DFT-HSE06 run on Al₄Zr₂C₅ in C2/m, substitutional Li on the Al site (site 2 of 2), 1 in 12 finished: substitution energy = 3.36 eV
DFT-HSE06 run on Zr₄PN₂ in Cmcm finished: DOS near E_F (about ±0.4 eV) = 0.373 states/eV per atom
HSEsol run on SrAg₂InGa in Imm2, neutral Ga self-interstitial, 25-atom cell finished: DOS near E_F (about ±0.4 eV) = 0.343 states/eV per atom
AM05 run on Ca₃Pd₇Ag₂ in C2/m, neutral Pd vacancy (6-fold site), 36-atom cell, from the pure elements (remark: doubtful: it includes the strain energy of another functional's geometry) finished: ΔE_f = 1.84 eV
DFT (LDA) run on CaPtZnAl₂ in I4mm, (100) slab, 8.2 Å film (remark: doubtful: it includes the strain energy of another functional's geometry) finished: surface energy γ = 1.44 J m-2
DFT-PBEsol run on Ba3Hf2MnO9 in P-3m1, neutral O vacancy (next to 1 Hf and 1 Mn), 30-atom cell finished: calculated occupied-unoccupied gap = 0.000 eV
PET-MAD-S 1.6 (machine-learned potential) run on Hf₃Zr₂S₈Te₂ in Cm, 2D form, 1 layer (remark: doubtful: it includes the strain energy of another functional's geometry) finished: E_form = -1.65 eV atom⁻¹
DFT-PBEsol run on ordered Ta₀.₂₅Nb₀.₇₅C in Pm3̄m, neutral C vacancy (next to 6 Nb), 32-atom cell finished: DOS near E_F (about ±0.4 eV) = 0.362 states/eV per atom
r2SCAN+SOC run on AuAg₄Al in Cmmm, (010) slab, 12.5 Å film (remark: doubtful: it includes the strain energy of another functional's geometry) finished: surface energy γ = 1.11 J m-2
r2SCAN+SOC run on Hf₅ZrC₃N₃ in P3m1, substitutional Ti on the Hf site (site 3 of 5), 1 in 15 (remark: doubtful: it includes the strain energy of another functional's geometry) finished: substitution energy = 0.41 eV
DFT-r2SCAN run on GaAl3Sb4 in Pm, neutral Ga vacancy, 32-atom cell finished: mean radial displacement of the defect's first coordination shell (positive outward) = -0.226 Å, maximum host-atom displacement = 0.250 Å
DFT (LDA) run on Sr₂NbN₃ in C2/c, substitutional Hf on the Nb site, 1 in 4 finished: calculated maximum gap around the Fermi energy = 2.090 eV, calculated occupied-unoccupied gap = 0.000 eV
r2SCAN+D3(BJ) run on Ba₂OsInO₆ in Fm3̄m, substitutional K on the Ba site, 1 in 6 (remark: not the ground state) finished: calculated maximum gap around the Fermi energy = 0.767 eV, calculated occupied-unoccupied gap = 0.000 eV
DFT-r2SCAN run on La₈SiSb₅ in I4̄, neutral La vacancy (9-fold site), 28-atom cell, from the pure elements finished: ΔE_f = 1.65 eV
DFT-PBEsol run on Y4N3 in R-3m, (11-20) surface, 3.5 Å film finished: surface energy γ = 1.24 J m-2
DFT-PBEsol run on Sr₂Cu₃InSn₄ in C222, substitutional La on the Sr site, 1 in 6 finished: substitution energy = -0.46 eV
r2SCAN+SOC run on Mg₂Rh₅GaB₂ in P4/mbm, substitutional Al on the B site, 1 in 8 finished: DOS near E_F (about ±0.4 eV) = 0.276 states/eV per atom
vdW-DF-cx run on Pd₇Cu₅ in C2/m, (100) slab, 10.8 Å film finished: calculated band-gap energy = 0.00 eV
DFT-r2SCAN run on Cd2GeAs4 in Pnma, Cu substituting for Ge, 1 in 4 finished: unit-cell edge length a = 7.284 Å, unit-cell parameter b = 7.466 Å, length of lattice vector c = 12.64 Å, average nearest-neighbor distance at the 4-coordinate dopant site = 2.385 Å, change in average atomic volume = -1.009 %
r2SCAN+D3(BJ) run on HfVSe4 in P21/m, sheet, 1 layer finished: total magnetic moment per atom = 0.20 Bohr magnetons per atom
DFT-HSE06 run on Sc₃FeC₄ in Immm, (010) slab, 8.6 Å film finished: total magnetic moment per atom = 0.39 Bohr magnetons per atom
AM05 run on Hf₃Zr₃CN₅ in Pmm2, neutral O interstitial, 24-atom cell, from the pure elements (remark: doubtful: it includes the strain energy of another functional's geometry) finished: ΔE_f = -0.13 eV
AM05 run on Au₄AgZn₂Al in R3̄m, neutral Au vacancy (8-fold site), 32-atom cell finished: DOS near E_F (about ±0.4 eV) = 0.275 states/eV per atom
HSE03 run on Co₂PtNi₂ in I4/mmm, (110) slab, 3.6 Å film (remark: doubtful: the cells may be in different spin or electronic states, so their differences needn't come from the stated change) finished: total magnetic moment per atom = 1.29 Bohr magnetons per atom
PET-OMat-S (machine-learned potential) run on Pb3S2I2 in C2/m finished: E_form = -0.65 eV atom⁻¹
DFT-HSE06 run on YNi₂CuGa₄ in R3̄m (remark: doubtful: it includes the strain energy of another functional's geometry) finished: E_form = -0.45 eV atom⁻¹
OFR2 run on ScNiAl in P-62m, (10-10) surface, 17.7 Å film (remark: doubtful: it includes the strain energy of another functional's geometry) finished: surface energy γ = 1.92 J m-2
HSE12s run on Ru₄Pt in P6₃/mmc, substitutional Au on the Pt site, 25% Au finished: DOS near E_F (about ±0.4 eV) = 0.738 states/eV per atom
MS1 run on TaWS₄ in Pmmn finished: DOS near E_F (about ±0.4 eV) = 0.411 states/eV per atom
DFT-PBEsol run on Ta2W3C5 in P-6m2, neutral W-on-Ta antisite, 40-atom cell, from the pure elements finished: ΔE_f = -0.03 eV
SOGGA run on RbTeF₆, (112̄0)-cut slab, about 8 Å thick (on the ordered crystal's own axes), with Cl for the outermost F (remark: doubtful: the average over energy may be far from the value at the Fermi level itself, and can even change the other way) finished: DOS near E_F (about ±0.2 eV) = 0.679 states/eV per atom
AM05 run on ScGa2Al3N6 in P3m1, neutral Ga-on-Al antisite (site 1 of 3), 36-atom cell, from the pure elements (remark: doubtful: it includes the strain energy of another functional's geometry) finished: ΔE_f = 1.64 eV